Crystal & Symmetry & Case & Theory & Result \\
\hline
Sn3Sb4 & No. 176 & - & PET-MAD-S 1.6 (machine-learned potential) & volume per atom 39.4 Å³/atom \\
WMoO6 & Pm & -1.5% biaxial strain in the (001) plane & rVV10 & lattice parameter a 3.817 Å; b lattice parameter 3.690 Å; c-axis lattice parameter 7.458 Å; ρ_calc 6.099 g/cm3; average distance from each atom to its closest neighbor 1.788 Å; minimum first-shell distance around O 1.685 Å \\
MgMn2Te3 & No. 164 & - & DFT (PBEsol) & largest on-site spin moment 4.085 μB \\
In2AlAs3 & No. 119 & - & PET-OMat-S (machine-learned potential) & C44 38.30 GPa; ν_VRH 0.271; Vickers hardness predicted by an empirical model 4.393 GPa; longitudinal sound speed in the polycrystalline material 4.366 km/s; polycrystalline transverse sound velocity 2.447 km/s; Debye temperature from elastic constants 268.9 K \\